First-principles data

Cd5Al3 (space group P4/mmm), on the lattice of Ag5Al3 by DFT (r2SCAN) → near-Fermi-level density of states (DOS, window half-width ≈ 0.2 eV) 0.358 states/eV per atom
LaZnSi (space group P6₃/mmc) by DFT (LDA) → near-Fermi-level density of states (DOS, window half-width ≈ 0.2 eV) 0.709 states/eV per atom
Pd3Si2 (space group R-3m), -2.4% biaxial strain in the (0001) plane by DFT (LDA) → near-Fermi-level density of states (DOS, window half-width ≈ 0.2 eV) 0.463 states/eV per atom
Mg4IrCu (space group I422), at 10 GPa by AM05 → near-Fermi-level density of states (DOS, window half-width ≈ 0.2 eV) 0.211 states/eV per atom
WAl₅ (space group R32) by HISS → near-Fermi-level density of states (DOS, window half-width ≈ 0.2 eV) 0.245 states/eV per atom
Mo₄RhPt₃ (space group Amm2) by DFT (LDA) → near-Fermi-level density of states (DOS, window half-width ≈ 0.2 eV) 0.647 states/eV per atom
Cd₄RhCu (space group I422) by DFT (PBEsol) → near-Fermi-level density of states (DOS, window half-width ≈ 0.2 eV) 0.232 states/eV per atom, Voigt–Reuss–Hill shear modulus 27.34 GPa, Young's modulus (Voigt–Reuss–Hill average) 71.72 GPa, c11 94.35 GPa, c12 77.38 GPa, c13 36.64 GPa
BaRhCoSb2 (space group I-4m2) by PBEsol+SOC → near-Fermi-level density of states (DOS, window half-width ≈ 0.2 eV) 0.765 states/eV per atom, largest single-site spin moment (m_max) 1.170 μB, largest magnitude of the atomic orbital moment μL 0.108 μB